Calculated properties

According to DFT (PBEsol), Ce<sub>3</sub>LuTe<sub>2</sub>SeS (Pm, monoclinic) (on the lattice of La3LuTe2SeS) has a net magnetization of 0.38 μB/atom.

According to r2SCAN meta-GGA, CaInSn (P6<sub>3</sub>/mmc, hexagonal) has an a-axis length of 5.171 angstrom, a unit-cell parameter c of 6.983 angstrom, a crystallographic density D<sub>x</sub> of 5.619 g/cm3, an average nearest-neighbor distance ⟨d<sub>NN</sub>⟩ of 3.143 angstrom, a shortest Sn nearest-neighbour distance of 2.986 angstrom and a maximum first-shell bond length around tin of 3.491 angstrom.